{"formula": "gaseous YH2(OH)⁺", "case": "doublet, rearranged, cation of: dihydrido(hydroxo)yttrium", "xc": "ωB97X-D3(BJ)", "shortest Y–H distance [angstrom]": 2.516, "distance between Y and O [angstrom]": 1.913}